Simulation summary

[PET-MAD-S 1.6 (machine-learned potential)] Ba3MoO6 [#12], (010) biaxial strain, ε = -1%: energy relative to the unstrained structure = 1.763 meV per atom, direction-averaged in-plane stress σip (positive for tension) = -1.721 GPa
[PET-OMat-S+D3(BJ) (machine-learned potential)] CsBrF6 (cesium hexafluorobromate) [#166], (11-20) biaxial strain, ε = +2.25%: energy relative to the unstrained structure = 1.231 meV per atom, direction-averaged in-plane stress σip (positive for tension) = 0.440 GPa
[r²SCAN] SrCu2SiS3Se [#1], (001) biaxial strain, ε = +0.8%: energy relative to the unstrained structure = 1.078 meV per atom, direction-averaged in-plane stress σip (positive for tension) = 1.011 GPa
[rev-vdW-DF2] perovskite KTO, +2% uniaxial deformation along [111], cell otherwise fixed: energy relative to the unstrained structure = 5.515 meV per atom, tension-positive uniaxial stress = 6.493 GPa
[MEAM (force field)] L12 FePd3, (110) biaxial strain, ε = +4.5%: energy relative to the unstrained structure = 40.51 meV per atom, direction-averaged in-plane stress σip (positive for tension) = 9.708 GPa
[vdW-DF3-opt1] Cs2HfCl4Br2 [#12], ε_biax = +3% in the (100) plane, all other strains zero: energy relative to the unstrained structure = 6.179 meV per atom, direction-averaged in-plane stress σip (positive for tension) = 0.989 GPa
[r²SCAN+D3(BJ)-ATM] ScNbO4 [C2/m], +1.6% biaxial strain in the (001) plane: energy relative to the unstrained structure = 7.666 meV per atom, direction-averaged in-plane stress σip (positive for tension) = 5.463 GPa
[vdW-DF] RbPtO6I [P312], +0.8% biaxial strain in the (11-20) plane: energy relative to the unstrained structure = 0.571 meV per atom, direction-averaged in-plane stress σip (positive for tension) = 0.631 GPa
[PET-MAD-S 1.6 (machine-learned potential)] palmierite-type strontium orthovanadate, ε_biax = +3% in the (10-10) plane, all other strains zero: energy relative to the unstrained structure = 16.46 meV per atom, direction-averaged in-plane stress σip (positive for tension) = 5.720 GPa
[PET-OMAD-S (machine-learned potential)] Ca4TeSeF4 [#65], (001) biaxial strain, ε = +2%: energy relative to the unstrained structure = 3.731 meV per atom, direction-averaged in-plane stress σip (positive for tension) = 1.604 GPa
[PET-OMAD-S (machine-learned potential)] Li2TlAlSe4 [#82], (001) biaxial strain, ε = -1%: energy relative to the unstrained structure = 0.528 meV per atom, direction-averaged in-plane stress σip (positive for tension) = -0.350 GPa
[PET-MAD-S 1.6 (machine-learned potential)] antifluorite magnesium silicide, uniaxial [001] strain of -1.2%: energy relative to the unstrained structure = 1.181 meV per atom, tension-positive uniaxial stress = -1.482 GPa
[GGA-PBEsol] RbAuC2 [#123], uniaxial [001] strain of -3%: energy relative to the unstrained structure = 32.54 meV per atom, tension-positive uniaxial stress = -14.28 GPa
[r²SCAN+rVV10] VFe4AlSi2 [R-3m], -2.25% biaxial strain in the (10-10) plane, other dimensions held: energy relative to the unstrained structure = 23.25 meV per atom, direction-averaged in-plane stress σip (positive for tension) = -16.54 GPa
[GGA-PBEsol] InGa3AlN5 [#160], ε_biax = +1.6% in the (0001) plane, all other strains zero: energy relative to the unstrained structure = 7.861 meV per atom, direction-averaged in-plane stress σip (positive for tension) = 6.347 GPa
[r²SCAN+D4] BeCu2SiS4 [I-42m], +3% biaxial strain in the (100) plane: energy relative to the unstrained structure = 10.97 meV per atom, direction-averaged in-plane stress σip (positive for tension) = 3.475 GPa
[PET-OMAD-S (machine-learned potential)] ZrNbAs [#139], (001) biaxial strain, ε = +0.8%: energy relative to the unstrained structure = 1.806 meV per atom, direction-averaged in-plane stress σip (positive for tension) = 1.974 GPa
[SG4] Mg5S4Te [I-4m2], +2% biaxial strain in the (001) plane, other dimensions held: energy relative to the unstrained structure = 6.687 meV per atom, direction-averaged in-plane stress σip (positive for tension) = 2.136 GPa
[r²SCAN-L] ordered AlP0.6As0.4 [#160], ε_biax = +2.4% in the (0001) plane, all other strains zero: energy relative to the unstrained structure = 14.85 meV per atom, direction-averaged in-plane stress σip (positive for tension) = 4.516 GPa
[HSE] NbP2 (niobium diphosphide) [#12], +3.6% uniaxial deformation along [010], cell otherwise fixed: energy relative to the unstrained structure = 18.01 meV per atom, tension-positive uniaxial stress = 9.648 GPa
[SevenNet-0 (machine-learned potential)] CoNi2 [#139], (001) biaxial strain, ε = +1%: energy relative to the unstrained structure = 1.290 meV per atom, direction-averaged in-plane stress σip (positive for tension) = 1.860 GPa
[PET-OMat-S (machine-learned potential)] argutite (germania), uniaxial [001] strain of -1%: energy relative to the unstrained structure = 1.179 meV per atom, tension-positive uniaxial stress = -3.943 GPa
[PET-OMAD-S (machine-learned potential)] SrAl2Te4 [P4/nbm], -1% biaxial strain in the (110) plane: energy relative to the unstrained structure = 1.271 meV per atom, direction-averaged in-plane stress σip (positive for tension) = -0.652 GPa
[GGA-PBEsol] wurtzite InAs [P63mc], +2% uniaxial strain along [11-20], other dimensions held: energy relative to the unstrained structure = 2.681 meV per atom, tension-positive uniaxial stress = 1.789 GPa
[WC] Rb2AuH5 [#107], (001) biaxial strain, ε = +2.4%: energy relative to the unstrained structure = 1.785 meV per atom, direction-averaged in-plane stress σip (positive for tension) = 0.617 GPa
[SevenNet-l3i5 (machine-learned potential)] ordered Cd0.25Zn0.75Te [#160], uniaxial [11-20] strain of +4.5%: energy relative to the unstrained structure = 8.710 meV per atom, tension-positive uniaxial stress = 1.994 GPa
[TM] ordered Ga0.2Al0.8P [#82], (110) biaxial strain, ε = +0.5%: energy relative to the unstrained structure = 0.514 meV per atom, direction-averaged in-plane stress σip (positive for tension) = 0.761 GPa
[r²SCAN] In4Ga2As3Sb3 [P3m1], -0.5% uniaxial strain along [1-100]: energy relative to the unstrained structure = 0.162 meV per atom, tension-positive uniaxial stress = -0.350 GPa
[PET-OMAD-S (machine-learned potential)] Ca2Rh3As [R-3m], -1% biaxial strain in the (0001) plane: energy relative to the unstrained structure = 2.384 meV per atom, direction-averaged in-plane stress σip (positive for tension) = -2.223 GPa
[PET-OMat-S (machine-learned potential)] α-Sr2VO4 [I4/mmm], +3% biaxial strain in the (001) plane, other dimensions held: energy relative to the unstrained structure = 17.88 meV per atom, direction-averaged in-plane stress σip (positive for tension) = 6.358 GPa
[PET-OMat-S+D3(BJ) (machine-learned potential)] K2TlVSe4 [I-42m], -2% uniaxial strain along [001]: energy relative to the unstrained structure = 2.050 meV per atom, tension-positive uniaxial stress = -1.119 GPa
[r²SCAN] Mg3Cu2In [#123], (001) biaxial strain, ε = -1.5% (remark: doubtful: the k-mesh, or the interpolation on it, may be too coarse): energy relative to the unstrained structure = 3.321 meV per atom, direction-averaged in-plane stress σip (positive for tension) = -2.080 GPa